{"compound": "amorphous InGaZnO4 with a low mass density of 4.75 g cm⁻³", "system": "Ga atom (bonded to 4 O; 3.72 Å from the defect) at an O vacancy holding one H (charge -1; as H on metal; the missing O was bonded to 1 In, 1 Ga and 1 Zn; nearest metals In at 2.0 Å, Zn at 2.0 Å, Ga at 2.0 Å, Ga at 3.0 Å and Zn at 3.7 Å)", "method": "DFT (r2SCAN)", "remark": "such values missed their lab check; a learned potential made the glass; it may ionize in a larger cell; metals trap two of the electrons, and in HSE06 such forms are almost never as stable as charge +1", "gallium-71 quadrupolar coupling C_Q [MHz]": -13.8, "quadrupole asymmetry parameter η": 0.35}